We ran mBEEF on the (110) HfTiMoNi surface [F-43m] (8.8 Å film) (remark: doubtful: it includes the strain energy of another functional's geometry) and found that its surface energy is 2.21 J/m2.
We ran hybrid DFT (HSE06) on ZrNb<sub>3</sub>Al<sub>2</sub>C<sub>2</sub> [P3m1] and found that its calculated band gap is 0.00 eV.
We ran DFT (LDA) on the (010) Au<sub>4</sub>InSn<sub>2</sub> surface [Pbam] (5.2 Å film) (remark: doubtful) and found that its density of states within about 0.2 eV of the Fermi level is 0.400 states/eV per atom.
We ran hybrid DFT (HSE06) on the (110) NbCo<sub>2</sub>Cu surface [Fm-3m] (8.2 Å film) and found that its work function is 4.49 eV.
We ran DFT (r2SCAN) on a neutral Si-site vacancy (VSi) (site 2 of 7) in GeSi<sub>5</sub> [C222] (48-atom cell) and found that its mean outward shift of the defect site's first shell of neighbours is -0.154 Å and its largest shift of a host atom is 0.293 Å.
When a neutral Ca-site vacancy (VCa) in Ca<sub>2</sub>SnBi<sub>4</sub> [I4/mmm] (28-atom cell) is calculated with DFT (LDA), the density of states within about 0.4 eV of the Fermi level is 0.505 states/eV per atom.
When Ti5Ru4Al [P4/mmm] is calculated with DFT (r2SCAN), the lattice constant a is 3.083 Å, the lattice constant c is 15.47 Å, the density is 7.577 g/cm³, the mean distance to the nearest neighbour is 2.652 Å and the shortest distance between two atoms is 2.621 Å.
When a Hf atom occupying an In lattice site (HfIn) in ZnInAlTe<sub>4</sub> [I-4] (1 in 5) is calculated with DFT (PBEsol), the substitution energy is 0.73 eV.
When a neutral H vacancy in LiOH [P4/nmm] (24-atom cell, from the pure elements) is calculated with N12 (remark: doubtful: it includes the strain energy of another functional's geometry), the formation energy is 3.05 eV.
When a Co atom occupying a Rh lattice site (CoRh) in Ti<sub>3</sub>IrRhIn<sub>3</sub> [P3] (1 in 6) is calculated with DFT (r2SCAN), the lattice constant a is 7.293 Å, the lattice constant c is 3.045 Å, the mean distance from the doped site to its 11 nearest neighbours is 2.747 Å and the change in volume per atom is -0.526 %.
When a Tl atom occupying an Al lattice site (TlAl) in Sr<sub>3</sub>Ga<sub>2</sub>Al<sub>2</sub> [C2/m] (1 in 8) is calculated with hybrid DFT (HSE06), the density of states within about 0.4 eV of the Fermi level is 0.442 states/eV per atom.
When Ca<sub>2</sub>BiAs [P4/mmm] is calculated with OFR2, the density of states within about 0.4 eV of the Fermi level is 0.411 states/eV per atom.
We ran DFT (PBEsol) on the (100) surface of SmScSi [I4/mmm] (4.2 Å film) and found that its work function is 2.80 eV.
When the (001) CrB-type SrGe surface (6.2 Å film) is calculated with DFT (LDA), the density of states within about 0.2 eV of the Fermi level is 1.086 states/eV per atom.
When the (100) AgGa<sub>2</sub>AsSe<sub>2</sub> surface [I-4m2] (6.0 Å film) is calculated with vdW-DF3-opt2 (remark: doubtful: it includes the strain energy of another functional's geometry), the surface energy is 0.58 J/m2.
We ran PBEsol+DMFT on the (10-10) Y<sub>3</sub>RuIn<sub>3</sub>Ge<sub>2</sub> surface [P-62m] (6.3 Å film) and found that its largest lasting moment of a d shell in the paramagnet is 0.122 μB, its largest instantaneous moment of a d shell is 1.472 μB and its mass enhancement of the quasiparticles is 1.044.